First-principles data

- HgMgSe2 in Pna2_1, (100) slab, film thickness 14.8 Å: HSE06 surface energy σ 0.28 J/m2